Computed values

According to DFT-r2SCAN, KSi$_{2}$O$_{4}$(OH) (C2/m) (remark: without LO-TO splitting) has a highest optical phonon frequency at Γ of 1706 cm⁻¹. At the r2SCAN+D4 level, C4H6O3N2 (P212121) (remark: without LO-TO splitting) shows a highest optical phonon frequency at Γ of 3208 cm⁻¹. According to r2SCAN+rVV10, Si2N3H (Cmc21) (remark: without LO-TO splitting) has a highest optical phonon frequency at Γ of 3446 cm⁻¹.